Computed values

a free-standing (110) film of 8 cation layers cut from polar orthorhombic (Pca21) HfO2, polar axis c, with 5 H2O taken up on each face per 36 Å² cell by r2SCAN+rVV10 (remark: the same calculation in HSE06 missed its lab check; some molecules are loosely bound and turn easily; sensitive to the arrangement of H; the k-mesh can miss a band edge) => ionization energy from the bulk VBM at the surface with the higher vacuum level 5.92 eV, ionisation energy from the bulk band edge (face with the lower vacuum level) 5.72 eV
freestanding (-101)-oriented monoclinic Hf₀.₅Zr₀.₅O₂ (P21/c) thin film with a thickness of 8 cation layers, 2×1 slab model, Hf and Zr on alternating atomic planes, nothing adsorbed by one-shot HSE06 on r2SCAN+rVV10 orbitals and geometries (remark: this method missed its lab check; the k-mesh can miss a band edge) => E_vac − E_VBM(bulk) averaged over both surfaces 7.44 eV
isolated slab with 8 metal-atom layers built from bulk ferroelectric Pca21 ZrO₂ in the (101) orientation, polar axis along c, under -3% biaxial strain, clean surfaces labeled by the as-cut polarization by HSE06 on r2SCAN+rVV10 geometries (remark: not checked against measurements; the film left that phase as it relaxed, and what it became depends on the search; the k-mesh can miss a band edge) => surface ionization energy at the positive end of the polarization 6.80 eV, ionization energy of the negative polar surface 6.80 eV, electron affinity (EA) on the face with positive polarisation charge 2.31 eV, EA (negative polar face) 2.31 eV, calculated bandgap (counting any surface states) 4.48 eV